First-principles data

* Hf3SiO8 (No. 10), under an applied pressure of 10 GPa: r2SCAN hole mass (harmonic mean over directions) 1.969 m_e
* MgZnSn2O6 (R3), on the lattice of MgZnGe2O6: PBE hole mass (harmonic mean over directions) 1.795 m_e
* AlInSb2 (No. 160), ε_biax = -0.75% in the (0001) plane: SCAN hole mass (harmonic mean over directions) 0.094 m_e, energy relative to the unstrained cell 1.375 meV/atom, mean in-plane stress, positive in tension -0.817 GPa
* Sn3SiO8 (R-3), +3% uniaxial strain along [11-20], other dimensions held: r2SCAN hole mass (harmonic mean over directions) 2.121 m_e, energy relative to the unstrained cell 11.45 meV/atom, uniaxial stress, positive in tension 12.29 GPa
* AlInGa2O6 (R3): LDA (VWN) (remark: doubtful) hole mass (harmonic mean over directions) 1.580 m_e
* cesium selenide (No. 194), under an applied pressure of 0.5 GPa: WC (remark: doubtful) hole mass (harmonic mean over directions) 0.892 m_e
* MgKSb (No. 129): PBEsol+D3(BJ) (remark: doubtful) hole mass (harmonic mean over directions) 0.501 m_e
* SnTiPb2O6 (No. 99), ε_biax = +2.4% in the (110) plane: PBEsol hole mass (harmonic mean over directions) 0.671 m_e, energy relative to the unstrained cell 9.599 meV/atom, mean in-plane stress, positive in tension 4.982 GPa